DFT results

With GFN1-xTB (tight binding), we obtain for GaB3N2As2 [#156] a mean atomic volume of 12.8 Å³ per atom.
With DFT-PBEsol, we obtain for Al2Ga4P3As3 [#1] a harmonic mean of the directional hole effective masses of 0.192 m₀.